DFT results

According to r2SCAN+SOC, holes in BaSr4O5 (C2/m) has a thermopower at 300 K for a doping level of 1e+18 cm⁻³ of 706 μV/K, a thermopower at 300 K for a doping level of 1e+19 cm⁻³ of 508 μV/K, a thermopower at 300 K for a doping level of 1e+20 cm⁻³ of 316 μV/K and a thermopower at 300 K for a doping level of 1e+21 cm⁻³ of 156 μV/K. According to HSE06+SOC, hole carriers in IO₅Rb₃ (No. 63) (remark: The holes are so heavy that they may hop rather than move in bands, which the calculation assumes) has a thermopower at 300 K for a doping level of 1e+18 cm⁻³ of 762 μV/K, a thermopower at 300 K for a doping level of 1e+19 cm⁻³ of 564 μV/K, a thermopower at 300 K for a doping level of 1e+20 cm⁻³ of 366 μV/K and a thermopower at 300 K for a doping level of 1e+21 cm⁻³ of 174 μV/K. According to r2SCAN+SOC, electron carriers in B₂S₄Sn (No. 66) has a thermopower at 300 K for a doping level of 1e+18 cm⁻³ of -562 μV/K, a thermopower at 300 K for a doping level of 1e+19 cm⁻³ of -366 μV/K, a thermopower at 300 K for a doping level of 1e+20 cm⁻³ of -191 μV/K and a thermopower at 300 K for a doping level of 1e+21 cm⁻³ of -77 μV/K. At the hybrid DFT (HSE06) level, hole carriers in tetragonal ErLiO₂ shows a thermopower at 300 K for a doping level of 1e+18 cm⁻³ of 739 μV/K, a thermopower at 300 K for a doping level of 1e+19 cm⁻³ of 541 μV/K, a thermopower at 300 K for a doping level of 1e+20 cm⁻³ of 344 μV/K and a thermopower at 300 K for a doping level of 1e+21 cm⁻³ of 156 μV/K. According to r2SCAN+SOC, electron carriers in Al₅P₃Se₃ (No. 25) has a thermopower at 300 K for a doping level of 1e+18 cm⁻³ of -392 μV/K, a thermopower at 300 K for a doping level of 1e+19 cm⁻³ of -210 μV/K, a thermopower at 300 K for a doping level of 1e+20 cm⁻³ of -89 μV/K and a thermopower at 300 K for a doping level of 1e+21 cm⁻³ of -28 μV/K. At the r2SCAN+SOC level, hole carriers in lithium hexafluoroarsenate(V) (LiAsF₆) (No. 148) (remark: The holes are so heavy that they may hop rather than move in bands, which the calculation assumes) shows a thermopower at 300 K for a doping level of 1e+18 cm⁻³ of 911 μV/K, a thermopower at 300 K for a doping level of 1e+19 cm⁻³ of 712 μV/K, a thermopower at 300 K for a doping level of 1e+20 cm⁻³ of 514 μV/K and a thermopower at 300 K for a doping level of 1e+21 cm⁻³ of 314 μV/K. According to HSE06+SOC, electron carriers in AgBGe₂O₆ (No. 15) has a thermopower at 300 K for a doping level of 1e+18 cm⁻³ of -377 μV/K, a thermopower at 300 K for a doping level of 1e+19 cm⁻³ of -189 μV/K and a thermopower at 300 K for a doping level of 1e+20 cm⁻³ of -57 μV/K. At the r2SCAN+SOC level, electron carriers in ClISn (No. 62) shows a thermopower at 300 K for a doping level of 1e+18 cm⁻³ of -523 μV/K, a thermopower at 300 K for a doping level of 1e+19 cm⁻³ of -326 μV/K, a thermopower at 300 K for a doping level of 1e+20 cm⁻³ of -143 μV/K and a thermopower at 300 K for a doping level of 1e+21 cm⁻³ of -47 μV/K. According to r2SCAN+SOC, holes in SrBi2O6 (P-31m) (remark: The holes are so heavy that they may hop rather than move in bands, which the calculation assumes) has a thermopower at 300 K for a doping level of 1e+18 cm⁻³ of 768 μV/K, a thermopower at 300 K for a doping level of 1e+19 cm⁻³ of 570 μV/K, a thermopower at 300 K for a doping level of 1e+20 cm⁻³ of 372 μV/K and a thermopower at 300 K for a doping level of 1e+21 cm⁻³ of 181 μV/K. At the HSE06+SOC level, hole carriers in anti-K2NiF4-type OP₂Sr₄ shows a thermopower at 300 K for a doping level of 1e+18 cm⁻³ of 605 μV/K, a thermopower at 300 K for a doping level of 1e+19 cm⁻³ of 408 μV/K, a thermopower at 300 K for a doping level of 1e+20 cm⁻³ of 220 μV/K and a thermopower at 300 K for a doping level of 1e+21 cm⁻³ of 71 μV/K. According to HSE06+SOC, hole carriers in Al₂GeTe (No. 122) has a thermopower at 300 K for a doping level of 1e+18 cm⁻³ of 413 μV/K, a thermopower at 300 K for a doping level of 1e+19 cm⁻³ of 241 μV/K, a thermopower at 300 K for a doping level of 1e+20 cm⁻³ of 121 μV/K and a thermopower at 300 K for a doping level of 1e+21 cm⁻³ of 45 μV/K. At the HSE06+SOC level, electrons in Sr3P14 (P21/c) shows a thermopower at 300 K for a doping level of 1e+18 cm⁻³ of -629 μV/K, a thermopower at 300 K for a doping level of 1e+19 cm⁻³ of -431 μV/K, a thermopower at 300 K for a doping level of 1e+20 cm⁻³ of -236 μV/K and a thermopower at 300 K for a doping level of 1e+21 cm⁻³ of -71 μV/K.